NiPt₂Mg (Cmmm), +4.5% [010]/[100] shear strain by MACE-MPA-0 (machine-learned potential) (remark: without LO-TO splitting) => highest zone-center phonon 321 cm-1
HgNa₂Br₂I₂ (P1) by GW (G0W0 from r2SCAN) => calculated smallest direct gap 4.743 eV
Al₄NbLu (F4̄3m) by HSE06 => volume 17 Å³/atom
CoFe₂Ir₆Zr₃ (C2/m) by PBEsol => formation energy -0.5 eV/atom